{"formula": "SnGe3Si8", "sg": "P3m1", "case": "Al atom occupying a Si lattice site (site 4 of 8), 1 in 24", "xc": "DFT-PBE", "computed ε(lowest unoccupied) − ε(highest occupied) [eV]": 0.000}
{"formula": "LiAg2Cd", "sg": "Fm-3m", "case": "(110) face, 9.1 Å film", "xc": "DFT-PBE", "remark": "doubtful: it includes the strain energy of another functional's geometry", "surface energy per unit area [J m⁻²]": 0.68}